GAM run on Fe7Co (R-3m), neutral Fe vacancy (site 3 of 4), 32-atom cell finished: electronic DOS in a window of about ±0.4 eV centered on the Fermi energy = 0.742 states/eV per atom, spin polarization P close to the Fermi level = -65.69 %, net μ_spin per cell = 80.22 μ_B, maximum site-projected spin moment = 2.879 μ_B
r2SCAN run on cubic CaYAuSn (#216), zirconium replacing calcium, Zr doping level: 25% finished: electronic DOS in a window of about ±0.4 eV centered on the Fermi energy = 0.550 states/eV per atom
HSE06 run on orthorhombic Ca2GaAl (#63), lead replacing gallium, 1 of 8 replaced finished: electronic DOS in a window of about ±0.4 eV centered on the Fermi energy = 0.468 states/eV per atom
r2SCAN+SOC run on Ag2GeSbS4 (Pmn21), Bi substituting for Sb, 1 in 4 finished: electronic DOS in a window of about ±0.4 eV centered on the Fermi energy = 0.132 states/eV per atom
LDA run on monoclinic PtPd3Se8 (#12), neutral vacancy on the palladium sublattice (site 2 of 2), 36-atom host supercell finished: electronic DOS in a window of about ±0.4 eV centered on the Fermi energy = 0.374 states/eV per atom
HSE12s run on tetragonal PtAg5 (#123) finished: electronic DOS in a window of about ±0.4 eV centered on the Fermi energy = 0.277 states/eV per atom
r2SCAN run on orthorhombic URh2Ge2 (#67) (remark: not the ground state) finished: electronic DOS in a window of about ±0.4 eV centered on the Fermi energy = 0.938 states/eV per atom, spin polarization P close to the Fermi level = 50.73 %, maximum site-projected spin moment = 2.365 μ_B
PBEsol run on hexagonal Sc5Bi3S (#193), tungsten replacing bismuth, W doping level: 8.33% finished: electronic DOS in a window of about ±0.4 eV centered on the Fermi energy = 0.709 states/eV per atom
PBEsol run on SrRhCoO6 (P312), neutral O interstitial, 27-atom cell finished: electronic DOS in a window of about ±0.4 eV centered on the Fermi energy = 0.676 states/eV per atom, spin polarization P close to the Fermi level = -6.90 %, net μ_spin per cell = 5.893 μ_B, maximum site-projected spin moment = 0.821 μ_B
PBEsol run on monoclinic Li3Ti4O8 (#12) finished: electronic DOS in a window of about ±0.4 eV centered on the Fermi energy = 0.251 states/eV per atom
r2SCAN run on tetragonal CaYSe2 (#123), lead replacing calcium, 1 of 8 replaced finished: electronic DOS in a window of about ±0.4 eV centered on the Fermi energy = 0.307 states/eV per atom
HSE06 run on hexagonal NbV2 (#194) finished: electronic DOS in a window of about ±0.4 eV centered on the Fermi energy = 0.742 states/eV per atom
PBEsol run on CaMgSn (P4/nmm), Ge substituting for Sn, 1 in 8 finished: electronic DOS in a window of about ±0.4 eV centered on the Fermi energy = 0.244 states/eV per atom
r2SCAN run on orthorhombic Fe2CoAl (#47), zinc replacing aluminum, 1 of 8 replaced finished: electronic DOS in a window of about ±0.4 eV centered on the Fermi energy = 0.657 states/eV per atom, spin polarization P close to the Fermi level = -37.32 %, net μ_spin per cell = 47.46 μ_B, maximum site-projected spin moment = 2.742 μ_B
mBEEF run on trigonal HfZr2TaN4 (#156) finished: electronic DOS in a window of about ±0.4 eV centered on the Fermi energy = 0.327 states/eV per atom
HSE06 run on tetragonal Mg2Rh4SnGe (#123), neutral antisite germanium on the magnesium sublattice (14-fold site), 32-atom host supercell finished: electronic DOS in a window of about ±0.4 eV centered on the Fermi energy = 0.346 states/eV per atom
PBEsol run on orthorhombic Au8CuIn2 (#71), neutral copper self-interstitial, 33-atom host supercell finished: electronic DOS in a window of about ±0.4 eV centered on the Fermi energy = 0.316 states/eV per atom
OFR2 run on MgLa2Cu3Zn4 (P-4m2) finished: electronic DOS in a window of about ±0.4 eV centered on the Fermi energy = 0.726 states/eV per atom
r2SCAN+rVV10 run on RuIr3 (P4/mmm), neutral Ir vacancy (next to 12 Ir), 32-atom cell finished: electronic DOS in a window of about ±0.4 eV centered on the Fermi energy = 0.883 states/eV per atom
BLYP run on Y5ScSb6 (C2/m), Ge substituting for Sb (site 2 of 2), 1 in 18 finished: electronic DOS in a window of about ±0.4 eV centered on the Fermi energy = 0.198 states/eV per atom
r2SCAN+D3(BJ) run on orthorhombic NbW2MoS8 (#44), neutral antisite molybdenum on the tungsten sublattice, 24-atom host supercell finished: electronic DOS in a window of about ±0.4 eV centered on the Fermi energy = 0.273 states/eV per atom
HSE06 run on monoclinic Hf8Co4SnSb3 (#8) finished: electronic DOS in a window of about ±0.4 eV centered on the Fermi energy = 0.455 states/eV per atom
LDA run on monoclinic NiCu3Al (#8) finished: electronic DOS in a window of about ±0.4 eV centered on the Fermi energy = 0.608 states/eV per atom, maximum site-projected spin moment = 0.000 μ_B
LAK run on tetragonal HfZr2CN2 (#139), silicon replacing carbon, 1 of 5 replaced finished: electronic DOS in a window of about ±0.4 eV centered on the Fermi energy = 0.261 states/eV per atom